{"compound": "Ba2GdTaO6", "space_group": "Fm-3m", "method": "PBEsol+SOC", "largest single-site spin moment (m_max) [μ_B]": 6.716, "maximum on-site orbital magnetic moment (absolute value) [μ_B]": 0.015}